Calculated properties

Within DFT-PBE, the neutral Li self-interstitial in Ag1 Ba1 Ge1 Li1 Se4 in No. 82 (32-atom host supercell, chemical potentials taken from the elemental phases) (remark: doubtful: it includes the strain energy of another functional's geometry) is found to have an E$_{f}$ of -0.3 eV. Within DFT-PBEsol, neutral Si on the C site (3-fold site) in C2 Si1 Ta1 in No. 186 (32-atom host supercell, chemical potentials taken from the elemental phases) (remark: doubtful: it includes the strain energy of another functional's geometry) is found to have an E$_{f}$ of 1.5 eV. Within LAK, a neutral Nb vacancy in TaNbO5 in Pm (28-atom cell, from the pure elements) (remark: doubtful: it includes the strain energy of another functional's geometry) is found to have an E$_{f}$ of 16.0 eV. Within PBE+D3(BJ), the neutral Te vacancy (site 2 of 2) in ordered InTe$_{0.5}$Se$_{0.25}$S$_{0.25}$ in No. 156 (32-atom host supercell, chemical potentials taken from the elemental phases) (remark: doubtful) is found to have an E$_{f}$ of 1.7 eV. The neutral N vacancy (site 4 of 8) in Ge1 N4 Si2 in No. 6 (28-atom host supercell, chemical potentials taken from the elemental phases) was studied in PBE+D3(BJ) (remark: doubtful: it includes the strain energy of another functional's geometry), where its E$_{f}$ equals 5.5 eV. In the lab, C (graphite, P63/mmc) shows a vacancy formation energy of 7 eV. Within r²SCAN+rVV10, a neutral monovacancy in hexagonal diamond (C) (72-atom host supercell, chemical potentials taken from the elemental phases) (remark: doubtful: it includes the strain energy of another functional's geometry) is found to have an E$_{f}$ of 6.4 eV. Within PBE+D4, a neutral Al-on-In antisite (site 1 of 2) in In3Al2GaN6 in Cm (36-atom cell, from the pure elements) (remark: doubtful: it includes the strain energy of another functional's geometry) is found to have an E$_{f}$ of -3.5 eV. A neutral Sc vacancy in ScAlN2 in P4/mmm (64-atom cell, from the pure elements) was studied in r²SCAN+rVV10, where its E$_{f}$ equals 9.7 eV. Within DFT-PBEsol, the neutral Fe vacancy in As2 Fe2 K1 in No. 139 (25-atom host supercell, chemical potentials taken from the elemental phases) is found to have an E$_{f}$ of 1.0 eV. Within MACE-MPA-0 (machine-learned potential), the neutral W vacancy in tetragonal WSi$_{2}$ in No. 139 (27-atom host supercell, Si-rich regime) is found to have an E$_{f}$ of 1.9 eV. Within DFT-r2SCAN, the neutral O vacancy (next to 1 Ge) in Ba3 Ge1 O5 in No. 140 (36-atom host supercell, chemical potentials taken from the elemental phases) (remark: doubtful: it includes the strain energy of another functional's geometry) is found to have an E$_{f}$ of 4.1 eV. Within DFT-PBE, neutral C on the Si site (next to 4 C) in ordered SnSi$_{1.5}$Ge$_{0.5}$C$_{2}$ in No. 8 (30-atom host supercell, chemical potentials taken from the elemental phases) is found to have an E$_{f}$ of 4.7 eV. Neutral interstitial B in Nb1 P2 in No. 12 (36-atom host supercell, P-rich regime) was studied in DFT-PBE (remark: doubtful: it includes the strain energy of another functional's geometry), where its E$_{f}$ equals 1.9 eV. Within PET-OMat-S (machine-learned potential), the neutral Cs vacancy in ordered Cs$_{0.25}$K$_{0.75}$I$_{0.25}$Br$_{0.75}$ in No. 221 (32-atom host supercell, chemical potentials taken from the elemental phases) is found to have an E$_{f}$ of 3.1 eV. Within PBE+D3(BJ), the neutral Al vacancy in ordered AgGa$_{0.5}$Al$_{0.5}$Se$_{2}$ in No. 82 (32-atom host supercell, chemical potentials taken from the elemental phases) (remark: doubtful: it includes the strain energy of another functional's geometry) is found to have an E$_{f}$ of 3.6 eV. Within DFT-PBEsol, a neutral H interstitial in Sn3Ge3N8 in P-6 (28-atom cell, from the pure elements) (remark: doubtful: it includes the strain energy of another functional's geometry) is found to have an E$_{f}$ of 2.2 eV.